Simulation summary

DD-RSH-CAM run on Sr2VN3 (strontium vanadium nitride) [C2/c, #15], interstitial nitrogen (remark: further charges may be stable) finished: ε(1+/3+) − E_v = 0.51 eV, E_c − ε(1+/3+) = 2.54 eV, ε(0/1+) − E_v = 1.11 eV, E_c − ε(0/1+) = 1.94 eV, ε(1−/0) − E_v = 2.38 eV, E_c − ε(1−/0) = 0.68 eV
r²SCAN run on Sc2CrIrO8 (scandium chromium iridium oxide) [Cmmm, #65], (010)-oriented surface, terminated by 2 O over Sc2CrIrO4 finished: perpendicular relaxation of the outermost oxygen atoms away from the slab's central plane = 0.10 Å
r²SCAN+rVV10 run on KBiSe2 [R-3m], (0001) surface, ending in half a plane of K over Se finished: mean tensile surface stress (τ_11 + τ_22)/2 = -0.1 N/m
r²SCAN+rVV10 run on ordered Mg0.5Zn0.5Se [P-4m2, #115], neutral vacancy on the selenium sublattice, Se-rich finished: unrelaxed defect formation energy = 4.68 eV, total moment difference (final − initial) = 0.0 μ_B
r²SCAN run on WN (tungsten nitride) [Cm, #8], (100)-oriented surface, terminated by N over W finished: mean surface excess energy per unit area = 2.57 J/m², mean surface stress (f_xx + f_yy)/2 (tension positive) = 2.3 N/m
r²SCAN with HSE06 band edges run on CaIn2S4 (calcium indium sulfide) [Cccm, #66], antisite calcium on the indium sublattice, in the growth environment that most promotes this defect finished: defect formation energy ΔH_D,q (q = +1, E_F = E_V) = 1.13 eV, defect formation energy ΔH_D,q (q = 0, E_F = E_V) = 1.83 eV, defect formation energy ΔH_D,q (q = -1, E_F = E_V) = 2.61 eV
HSE run on L21 CrRu2Ge(100) slab, terminated by CrGe over 2 Ru, from the bulk band edges finished: IP = 3.05 eV
r²SCAN+rVV10 run on C16H26Cu2N4O12(010) slab [P-1, #2], terminated by H over O (out of HO), 2 H, HO (out of H2O), 4 H (out of 6 H), C, HO (out of H2O) and H, from the bulk band edges finished: conduction band minimum below the vacuum level = 3.84 eV
r²SCAN+rVV10 with HSE06 band edges run on Cs3Pr2PmS6 (cesium praseodymium promethium sulfide) [C2/m, #12], vacancy on the promethium sublattice (remark: further charges may be stable; 4f levels left out) finished: ε(1+/3+) − E_v = 0.62 eV, E_c − ε(1+/3+) = 2.38 eV, ε(2−/1+) − E_v = 1.28 eV, E_c − ε(2−/1+) = 1.72 eV, ε(3−/2−) − E_v = 1.47 eV, E_c − ε(3−/2−) = 1.54 eV
r²SCAN run on Bi2TiO5 (bismuth titanium oxide) [Pnma, #62], (101)-oriented surface, terminated by O over Ti and 2 O, from the bulk band edges finished: IP = 5.69 eV
r²SCAN run on Ni5InP (nickel indium phosphide) [P4/mmm, #123], (101)-oriented surface, terminated by Ni over Ni and InP finished: workfunction = 4.42 eV
r²SCAN run on CoNiSi4 (cobalt nickel silicide) [P4/mmm, #123], (001)-oriented surface, terminated by 2 Si over Co and, on the other side, terminated by Ni over 2 Si finished: mean surface excess energy per unit area = 2.23 J/m², mean surface stress (f_xx + f_yy)/2 (tension positive) = 0.8 N/m
r²SCAN run on hexagonal BN [P6_3/mmc, #194], beryllium hopping between interstitial positions, doubly positive finished: 2D migration barrier in the (0 0 1) plane = 0.28 eV
HSE run on CaAs2O6 [P-31m], (10-11) surface, ending in O over O and As, from the bulk band edges finished: conduction band minimum below the vacuum level = 3.40 eV
r²SCAN run on YbZnIn intermetallic [P6_3/mmc, #194], (0001)-oriented surface, terminated by half a plane of Yb over ZnIn finished: surface energy σ = 0.94 J/m²
HSE run on In2CuPS2(001) slab [I-4m2, #119], terminated by half a plane of Cu over S, from the bulk band edges finished: conduction band minimum below the vacuum level = 4.67 eV
r²SCAN+U run on LaTi0.75Sc0.25O3 [Pnma, #62], random alloy finished: mixing enthalpy = 2.6 meV/atom, ΔH_mix/[x(1 − x)] = 0.070 eV per shared site, net magnetic spin moment μ_spin = 0.00 μB/atom, ρ = 6.08 g cm⁻³, excess volume over the linear Vegard interpolation between end members = 0.0 %
r²SCAN run on Ta5Mn intermetallic [P4/mmm, #123], (100)-oriented surface, terminated by half a plane of Ta over Ta2Mn finished: mean tensile surface stress (τ_11 + τ_22)/2 = 3.4 N/m
r²SCAN with HSE06 band edges run on YF3 [P63/m], Mg on Y's site finished: free-to-bound emission linewidth at 300 K (electron capture in charge state 0) = 1.06 eV
r²SCAN run on BaPdSi3 (barium palladium silicide) [I4mm, #107] finished: nearest-neighbour Pd–Si distance = 2.47 Å, closest Si–Si contact distance = 2.58 Å, nearest-neighbour Ba–Si distance = 3.33 Å
HSE run on Sr2Zr3O8 (strontium zirconium oxide) [C2/m, #12], substitutional nitrogen impurity at the oxygen site, Wyckoff site 4i, x = 0.1, y = 0, z = 0.41 finished: ε(2+/3+) − E_v = 0.68 eV, E_c − ε(2+/3+) = 4.83 eV, ε(0/2+) − E_v = 1.53 eV, E_c − ε(0/2+) = 3.98 eV, ε(1−/0) − E_v = 2.04 eV, E_c − ε(1−/0) = 3.47 eV
r²SCAN run on α-CsB5O8(001) slab, terminated by half a plane of O over 2 O, half a plane of B, B, half a plane of B, half a plane of O and O finished: theoretical E_g,surf = 6.02 eV
r²SCAN with HSE06 band edges run on BaTa2O6 (barium tantalum oxide) [P-31m, #162], substitutional dysprosium impurity at the barium site, in the growth environment that most promotes this defect finished: defect formation energy ΔH_D,q (q = +1, E_F = E_V) = -2.25 eV, defect formation energy ΔH_D,q (q = 0, E_F = E_V) = 2.12 eV, defect formation energy ΔH_D,q (q = -1, E_F = E_V) = 6.96 eV, defect formation energy ΔH_D,q (q = -2, E_F = E_V) = 11.99 eV, defect formation energy ΔH_D,q (q = -3, E_F = E_V) = 16.66 eV
HSE run on A-type La2O3, substitutional strontium impurity at the lanthanum site paired with a substitutional zirconium impurity at the lanthanum site (remark: the host may rearrange around Sr_La–Zr_La(+1); the host may rearrange around Sr_La(+1)) finished: E_bind (isolated defects minus complex) for Fermi level at the host's own trapped hole's level = 0.37 eV
r²SCAN run on LaV3O9 (lanthanum vanadium oxide) [P2_1/m, #11], (111)-oriented surface, terminated by half a plane of O over half a plane of O, half a plane of O and O finished: surface energy σ = 0.45 J/m²
r²SCAN run on Zr2CuZn3 intermetallic [Pmm2, #25], (102)-oriented surface, terminated by 2 Zn over Zr and, on the other side, terminated by CuZn over Zr finished: mean surface excess energy per unit area = 1.52 J/m², mean surface stress (f_xx + f_yy)/2 (tension positive) = 0.8 N/m
HSE run on MnVSbO6 [Pbcn], (010) surface, ending in 2 O over Mn, from the bulk band edges finished: conduction band minimum below the vacuum level = 4.10 eV
r²SCAN with HSE06 band edges run on CdSO4·H2O [P21/c], Li on Cd's site, in the growth that favours it most (remark: further charges may be stable) finished: defect formation energy ΔH_D,q (q = 0, E_F = E_V) = 1.16 eV, defect formation energy ΔH_D,q (q = -1, E_F = E_V) = 2.91 eV
HSE run on Li7NbO6 (lithium niobium oxide) [R3, #146], vacancy on the oxygen sublattice (remark: The perfect crystal gains by a distortion that a defect or a carrier set off in another calculation, so it is probably unstable at 0 K, and these numbers are for the undistorted form) finished: ε(1+/2+) − E_v = 3.35 eV, E_c − ε(1+/2+) = 2.01 eV, ε(0/1+) − E_v = 4.09 eV, E_c − ε(0/1+) = 1.27 eV, ε(1−/0) − E_v = 4.63 eV, E_c − ε(1−/0) = 0.73 eV
HSE run on YSc3(BO3)4 [R32], (10-11) surface, ending in O over O and B, from the bulk band edges finished: conduction band minimum below the vacuum level = 1.66 eV
r²SCAN+rVV10 run on C14H9CuNO5(10-1) slab [P2_1, #4], terminated by CuO2H2 over C2H finished: μ_loc (topmost Cu atoms) = 0.61 μ_B
r²SCAN with HSE06 band edges run on RbH2PO2 [Pnma, #62] (remark: only lower bounds) finished: depth of the n-type pinning level below E_C = 2.57 eV